DFT results

Cs2Rb2AuIBr2 (No. 65) by WC -> formation energy -1.54 eV/atom
Cs2RbWF6 (No. 225) by r2SCAN -> formation energy -2.56 eV/atom
V2GaN MAX phase by SCAN+rVV10 (remark: doubtful: it includes the strain energy of another functional's geometry) -> formation energy -0.90 eV/atom
La6Zn3Cd (Amm2) by r2SCAN -> formation energy -0.26 eV/atom
Y3AuAl3Si2 (No. 189) by LDA -> formation energy -0.78 eV/atom
InGa3NSb3 (No. 156) by LDA (remark: doubtful: it includes the strain energy of another functional's geometry) -> formation energy 0.16 eV/atom
La3Se2SF3 (No. 155) by r2SCAN+SOC -> formation energy -3.35 eV/atom
PdIn2 (No. 225) by PBEsol -> formation energy -0.41 eV/atom